Calculated properties

SrCaF₄ (space group Cmcm, #63) by PBEsol -> theoretical smallest valence-to-conduction band gap at the same k-point 5.533 eV
GaSb (space group F4̄3m, #216), in the unit cell of InSb by r2SCAN -> compression modulus 17 GPa; vs experiment: unstrained GaSb (zincblende, F-43m): bulk modulus = 57 GPa
C₈H₇NO₂ (space group P2₁, #4) by GW (G₀W₀@r2SCAN) -> theoretical smallest valence-to-conduction band gap at the same k-point 4.643 eV
Mn2Pd3Ni (space group C2/m) by r2SCAN -> length of lattice vector a 8.221 Å, length of lattice vector b 3.997 Å, lattice parameter c 5.337 Å, theoretical density 9.478 g/cm³, mean nearest-neighbour (NN) spacing 2.635 Å, lattice parameter β (conventional cell) 102.9 deg